{"compound": "Hg₄MgS₅", "space_group": "#119", "method": "PBEsol", "formation energy [eV/atom]": -0.4}
{"compound": "MoNbSi₈W₂", "space_group": "#10", "method": "LDA", "formation energy [eV/atom]": -0.5}
{"compound": "GeSe₃Sn₂", "space_group": "#164", "method": "PBEsol", "formation energy [eV/atom]": -0.4}
{"compound": "CoMo₂Ni", "space_group": "#47", "method": "PBE", "remark": "doubtful: it includes the strain energy of another functional's geometry", "formation energy [eV/atom]": 0.0}